1. YFe4Al8 (I4/mmm), (110) surface, ending in half a plane of Fe over 2 Al: DFT (r2SCAN) work function 4.23 eV
2. La2Pd2Bi (P4/mbm), (100) surface, ending in half a plane of Bi over Pd: r2SCAN+rVV10 work function 4.11 eV
3. hexagonal MnNiGe (P63/mmc), (0001) surface, ending in NiGe over Mn: DFT (r2SCAN) work function 4.81 eV
4. Bi₃PdO₇ (C222₁), (0 0 1) surface, terminated by 2 O over BiPd: DFT (r2SCAN) work function 5.38 eV
5. Y₅Tl₃ (P6₃/mcm), (10-11) surface, terminated by Y over YTl: DFT (r2SCAN) work function 3.14 eV
6. Zr₃O (P6₃22), (0001) surface, terminated by half a plane of O over 3 Zr: DFT (r2SCAN) work function 4.14 eV
7. Ca₂Pd₆Ge (C2/m), (0 0 1) surface, terminated by 3 Pd over Ca: DFT (r2SCAN) work function 4.51 eV
8. Pt₂In₃ (P-3m1), (0001) surface, terminated by In over Pt: DFT (r2SCAN) work function 4.13 eV